{"compound": "ScPtIn", "space_group": "P6̄2m", "method": "r²SCAN", "Sc-projected mean phonon frequency [1/cm]": 169, "Pt-projected mean phonon frequency [1/cm]": 91, "In-projected mean phonon frequency [1/cm]": 133}
{"compound": "ZnBeTe₂", "space_group": "I4̄2d", "method": "r²SCAN+rVV10", "Zn-projected mean phonon frequency [1/cm]": 145, "Be-projected mean phonon frequency [1/cm]": 429, "Te-projected mean phonon frequency [1/cm]": 119}
{"compound": "Tm(SeO3)F", "space_group": "P21/c", "method": "r²SCAN", "Tm-projected mean phonon frequency [1/cm]": 133, "Se-projected mean phonon frequency [1/cm]": 267, "O-projected mean phonon frequency [1/cm]": 436, "F-projected mean phonon frequency [1/cm]": 308}
{"compound": "PdRhF₆", "space_group": "R3̄", "method": "r²SCAN", "Pd-projected mean phonon frequency [1/cm]": 206, "Rh-projected mean phonon frequency [1/cm]": 256, "F-projected mean phonon frequency [1/cm]": 318}
{"compound": "Bi₂Sb₂Te₃Se₃", "space_group": "R3m", "method": "r²SCAN+rVV10", "Bi-projected mean phonon frequency [1/cm]": 72, "Sb-projected mean phonon frequency [1/cm]": 94, "Te-projected mean phonon frequency [1/cm]": 96, "Se-projected mean phonon frequency [1/cm]": 114}
{"compound": "ferroelectric orthorhombic zirconia", "method": "r²SCAN", "Zr-projected mean phonon frequency [1/cm]": 226, "O-projected mean phonon frequency [1/cm]": 446}
{"compound": "BaSrLaWO₆", "space_group": "P1̄", "method": "r²SCAN+U", "Ba-projected mean phonon frequency [1/cm]": 101, "Sr-projected mean phonon frequency [1/cm]": 111, "La-projected mean phonon frequency [1/cm]": 146, "W-projected mean phonon frequency [1/cm]": 178, "O-projected mean phonon frequency [1/cm]": 359}
{"compound": "rock-salt calcium telluride", "space_group": "Fm3̄m", "method": "r²SCAN+rVV10", "Ca-projected mean phonon frequency [1/cm]": 160, "Te-projected mean phonon frequency [1/cm]": 93}